| Formula | Symmetry | Case | Theory | Result |
|---|---|---|---|---|
| SrCrO4 | P21/c | (021) surface, no spin | r2SCAN | surface energy 0.43 J/m2 |
| Y2WO6 | P2/c | - | DD-RSH-CAM with spin-orbit coupling | calculated excess of the least direct gap over the band gap by DD-RSH-CAM 0.00 eV |
| PbAu2F8 | P-1 | - | r²SCAN+rVV10 | lattice thermal conductivity in its best direction at 300 K by the Boltzmann equation in r2SCAN 3.50 W/(m K) |
| NiInF6 | P-1 | - | r2SCAN | volume 12.3 Å³/atom |
| ZrMn6Ge6 | P6/mmm | - | r²SCAN+DMFT at 600 K with a fixed double counting | resistivity's change with a tenth of the assumed scattering rate 5 %; paramagnet's power factor at 600 K by DMFT 0.1 μW/(cm K²); paramagnet's electronic thermal conductivity at 600 K by DMFT 8.8 W/(m K) |
| bcc barium | - | - | HSE06 | formation energy 0.00 eV/atom |
| Ta2Ge | I4/mcm | no spin | r2SCAN | density 14.37 g/cm³; cohesive energy 6.93 eV/atom; states at Fermi level 0.585 per eV per atom |
| V4O9 | Pnma | - | r2SCAN | formation energy -2.55 eV/atom |
| ScIn3S6 | R3 | - | strained cells' stresses (r²SCAN) | longitudinal modulus, as AMSET was given it 124 GPa |
| Tl2Cu2ZrTe4 | C222 | (010)-oriented surface | r2SCAN | surface energy 0.16 J/m2 |
| orthorhombic magnesium tin nitride | - | - | HSE06 with spin-orbit coupling where it matters, at 300 K | density-of-states mass of the electrons in HSE06 0.20 mₑ |
| Cs2HgAsBr6 | Fm-3m | - | r²SCAN+rVV10 | spin polarisation of the current, negative for the minority spin 0.00 %; root-mean-square Fermi velocity 7.23 10⁵ m/s; lowest plasma frequency of any direction 2.74 eV; resistivity times mean free path 48.6 10⁻¹⁶ Ω m²; resistivity times mean free path, along the best axis 48.6 10⁻¹⁶ Ω m²; resistivity times mean free path, along the worst axis 48.6 10⁻¹⁶ Ω m² |
| Ba2Fe2O5 | P4/mmm | - | r²SCAN+U | net magnetic moment 0.00 μB/atom |
| Mn2InCr3Se8 | R-3m | - | r2SCAN | volume 22.6 Å³/atom |
| AgOF | P2_1/c | carriers: holes | HSE06 with spin-orbit coupling where it matters, at 300 K | density-of-states mass of the holes in HSE06 1.64 mₑ |
| ThMnCo4 | Cmmm | (130)-oriented surface | r2SCAN | surface energy 1.88 J/m2 |